rev-vdW-DF2 run on reaction Ru(acac)* + O* → Ru(CH3C(O)CHC(CH2)O)* + OH* on Ru(10-11), acac: acetylacetonate (remark: the barrier may be too low, as DFT didn't follow the whole path) finished: C-H distance in the transition state (breaking bond) = 1.52 Å, H-O distance in the transition state (forming bond) = 1.13 Å, magnitude of the transition state's imaginary frequency (rigid slab) = 635 cm-1, net Bader charge on the adsorbate in the transition state = -1.23 e, zero-point correction to the forward barrier = -0.12 eV
rev-vdW-DF2 run on the reaction CH3CH2C(O)CHCCC* + O* → CH3CHC(O)CHCCC* + OH* on Ir(211) finished: C-H distance in the transition state (breaking bond) = 1.45 Å, H-O distance in the transition state (forming bond) = 1.20 Å, magnitude of the transition state's imaginary frequency (rigid slab) = 1283 cm-1, net Bader charge on the adsorbate in the transition state = -1.51 e, zero-point correction to the forward barrier = -0.17 eV
rev-vdW-DF2 run on reaction Rh(EtCp)* → Rh(cyclo[C(CHCH3)CHCHCHCH])* + H* on Rh(211) finished: C-H distance in the transition state (breaking bond) = 1.43 Å, magnitude of the transition state's imaginary frequency (rigid slab) = 575 cm-1, net Bader charge on the adsorbate in the transition state = -0.03 e, zero-point correction to the forward barrier = -0.15 eV
rev-vdW-DF2 run on surface reaction CH2C_ads → CHC_ads + H_ads on HfN(100), Hf/N termination (remark: the program warned about an electronic state) finished: C-H distance in the transition state (breaking bond) = 1.73 Å, magnitude of the transition state's imaginary frequency (rigid slab) = 562 cm-1, net Bader charge on the adsorbate in the transition state = -1.20 e, zero-point correction to the forward barrier = -0.11 eV
rev-vdW-DF2 run on the reaction CH3CH(CH3)NCHCNC(CH2)CH3* + O* → CH3CH(CH3)NCHCNC(CH2)CH2* + OH* on Ni(111) (remark: the barrier may be too low, as DFT didn't follow the whole path) finished: C-H distance in the transition state (breaking bond) = 1.54 Å, H-O distance in the transition state (forming bond) = 1.11 Å, magnitude of the transition state's imaginary frequency (rigid slab) = 638 cm-1, net Bader charge on the adsorbate in the transition state = -1.55 e, zero-point correction to the forward barrier = -0.13 eV
rev-vdW-DF2 run on CH3C(CH)N(ads) → CH3C(C)N(ads) + H(ads) on the Mo(321) surface finished: C-H distance in the transition state (breaking bond) = 1.49 Å, magnitude of the transition state's imaginary frequency (rigid slab) = 923 cm-1, net Bader charge on the adsorbate in the transition state = -1.64 e, zero-point correction to the forward barrier = -0.16 eV
rev-vdW-DF2 run on reaction Ir(EtCp)(cod)* → Ir(cyclo[C(CHCH3)CHCHCHCH])(cod)* + H* on Si-terminated IrSi(011) (axes b < a < c), cod: 1,5-cyclooctadiene (remark: the barrier may be too low, as DFT didn't follow the whole path; the barrier may be far too high, as the path may not begin at the reactant's lowest pose) finished: C-H distance in the transition state (breaking bond) = 1.80 Å, magnitude of the transition state's imaginary frequency (rigid slab) = 70 cm-1, net Bader charge on the adsorbate in the transition state = -0.36 e, zero-point correction to the forward barrier = -0.18 eV